Calculated properties

LaFe3CoB (P6/mmm) was studied in DFT (PBE), where its E_form equals -0.1 eV per atom.
Within SCAN, Bi₃TiAl₂O₉ (P4/mmm) (remark: doubtful: it includes the strain energy of another functional's geometry) is found to have an E_form of -2.2 eV per atom.
Within PET-OMat-S (machine-learned potential), MoReS₂Se₂ (P3m1) (remark: doubtful: it includes the strain energy of another functional's geometry) is found to have an E_form of -0.5 eV per atom.
AlSbO2Se2 (Cmmm) was studied in PW91 (remark: doubtful: it includes the strain energy of another functional's geometry), where its E_form equals -0.9 eV per atom.